DFT results

Calculations on VTa4 in R-3m with DFT-HSE06 yield a D(E) averaged from about 0.2 eV below to about 0.2 eV above E_F of 1.141 states/eV per atom. With DFT (LDA), we obtain for Hf4AsGaN2 in P-6m2 a D(E) averaged from about 0.2 eV below to about 0.2 eV above E_F of 0.320 states/eV per atom. Calculations on HfTaC2 in R-3m with DFT-HSE06 yield a D(E) averaged from about 0.2 eV below to about 0.2 eV above E_F of 0.231 states/eV per atom and an avg. Fermi velocity v_F of 8.940 10⁵ m/s. With LAK, we obtain for Pt3Cu5 in R-3m (remark: doubtful) a D(E) averaged from about 0.2 eV below to about 0.2 eV above E_F of 0.415 states/eV per atom. With N12, we obtain for PtIn2 in I4/mcm (remark: doubtful) a D(E) averaged from about 0.2 eV below to about 0.2 eV above E_F of 0.372 states/eV per atom. With DFT-HSE06, we obtain for Y3FeZn2 in P4/mmm (remark: doubtful: the cell isn't fully relaxed) a D(E) averaged from about 0.2 eV below to about 0.2 eV above E_F of 0.538 states/eV per atom, a spin polarization near the Fermi level of -10.71 %, a C11 of 53.26 GPa, a C12 of 79.64 GPa, a C13 of 56.45 GPa and a C33 of 81.75 GPa. With DFT (LDA), we obtain for HfVS2Te2 in P-3m1 (on the lattice of HfSnS2Te2) a D(E) averaged from about 0.2 eV below to about 0.2 eV above E_F of 0.841 states/eV per atom, a spin polarization near the Fermi level of 77.24 % and a max. atomic spin moment m_s of 1.406 Bohr magnetons. With rSCAN, we obtain for BaNi2Al2 in C2/m (on the lattice of BaNi2Ga2) a D(E) averaged from about 0.2 eV below to about 0.2 eV above E_F of 0.616 states/eV per atom. Calculations on Ti3Mo2Pt in P4/mmm (under 6 GPa) with rev-vdW-DF2 yield a D(E) averaged from about 0.2 eV below to about 0.2 eV above E_F of 0.980 states/eV per atom. Calculations on GeTe3 in P4/mmm with MS-PBEl (remark: doubtful: the k-mesh, or the interpolation on it, may be too coarse) yield a D(E) averaged from about 0.2 eV below to about 0.2 eV above E_F of 0.375 states/eV per atom and an avg. Fermi velocity v_F of 11.89 10⁵ m/s. With DFT-PBEsol, we obtain for NaCl-type tin monophosphide a D(E) averaged from about 0.2 eV below to about 0.2 eV above E_F of 0.312 states/eV per atom and an avg. Fermi velocity v_F of 14.22 10⁵ m/s. With DFT (LDA), we obtain for TiAg2 in Cmcm (remark: not the ground state) a D(E) averaged from about 0.2 eV below to about 0.2 eV above E_F of 0.689 states/eV per atom, a spin polarization near the Fermi level of 0.21 % and a max. atomic spin moment m_s of 0.337 Bohr magnetons.